{"compound": "a-InGaZnO4 model prepared by cooling at 3 K/ps", "system": "O atom (neighbours Ga at 1.82 Å (which has 4 O), Ga at 1.89 Å (4 O), In at 2.24 Å (6 O); 1.53 Å from the defect) at an O vacancy (charge +2; the missing O was bonded to 2 Ga and 1 Zn; nearest metals Ga at 1.9 Å, Ga at 2.0 Å, Zn at 2.7 Å, Zn at 2.8 Å and Zn at 3.2 Å)", "method": "r²SCAN with half a core hole", "remark": "such values missed their lab check; a learned potential made the glass", "O K-edge XAS onset shift vs. the same atom in the defect-free structure [eV]": 1.28, "change in oxygen K-edge X-ray absorption centroid energy from that of the same atom without the defect [eV]": 0.44}